First-principles data

| compound | space group | case | theory | average electron effective mass [m0] |
|---|---|---|---|---|
| Sn₄H₆Cl₁₀Ge₄ | P1̄ | - | rVV10 | 0.66 |
| Ge₃Cl₈ | F4̄3c | 2 GPa | HSE06+D3(BJ) | 0.98 |